When gaseous Pt(CO)3(py)⁻ (doublet, in loosely held pieces, anion of: tricarbonyl(pyridine)platinum) is calculated with ωB97X-D3(BJ), the zero-point energy correction is 3.073 eV.